First-principles data

Calculations on YNiSn [P-62m, no. 189] with optPBE-vdW yield a mean density of states in a window of roughly ±0.2 eV centred on EF of 0.396 states/eV per atom.